Calculated properties

We ran rev-vdW-DF2 on Sb₈Te₉ (R3̄m) and found that its formation energy is -0.1 eV/atom.
When Fe₉O₁₀ (P1̄) is calculated with r2SCAN+U, the shear modulus is 65 GPa and the Young's modulus is 172 GPa.
When Ag₇FeCr₈Zr₈S₃₂ (Fmm2) is calculated with r2SCAN, the shear modulus is 26 GPa and the Young's modulus is 71 GPa.
When GeV₃O₉ (P4/ncc) is calculated with r2SCAN+U, the largest atomic moment is 0.67 μB, the magnetisation is 0.00 T and the lead of parallel spins over the best other order is -2 meV per magnetic atom.
We ran HSE06+D3 on Ga₂TeS₂ (I4₁md) and found that its volume is 24 Å³/atom.
We ran derived from HSE06, and from the study of doping limits (r2SCAN, against HSE06's band edges) on InGeO₃ (P3̄1m) and found that its span between the two doping limits is 2.11 eV.
When an interstitial O atom (Oᵢ) in CrB-type ScSi is calculated with revTPSS, the binding energy of one added O atom is 3.54 eV, the volume that one added O atom takes up is 5.5 Å³ and the change of the cell's net moment with one O atom added is 0.00 μB.
We ran r2SCAN on CaPd₂As (Pnma) and found that its bulk modulus is 102 GPa.
We ran r2SCAN on Zr₃Cu₄Si₄ (Immm) and found that its magnetic moment is 0.0 μB/atom.
We ran r2SCAN+rVV10 on GeSeS (P2₁/c) and found that its magnetic moment is 0.0 μB/atom.
When SrGaAs (P3m1) is calculated with r2SCAN, the density is 4.94 g/cm³, the energy above competing phases is 136 meV/atom and the cohesive energy is 3.34 eV/atom.
We ran HSE06+D3 on BaSn₂Cl₆ (C2/m) and found that its formation energy is -1.7 eV/atom.
We ran HSE06 on GeSe₂ (Fdd2) and found that its calculated least direct gap is 2.59 eV and its calculated band gap with spin-orbit coupling is 2.51 eV. Experiment gives GeSe2 (P21/c) a band gap of 2.5 eV (crystalline). Experiment gives GeSe2 (amorphous) an optical gap of 2.2 eV (optical absorption).
We ran r2SCAN+rVV10 on epsilon-MoO₃ and found that its density is 4.84 g/cm³, its energy above competing phases is 24 meV/atom and its cohesive energy is 5.71 eV/atom. Experiment gives MoO3 (Pnma) a density of 4.69 g/cm³ (298 K). Experiment gives MoO3 (rhombic, Pnma) a cohesive energy of 5.5367 eV per atom (0 K).
When ScMnSi (Pnma) is calculated with r2SCAN, the energy of the cheapest swap of two unlike atoms is 1.98 eV.
We ran r2SCAN on ScPuO₄ (P2/c) and found that its magnetic moment is 0.5 μB/atom.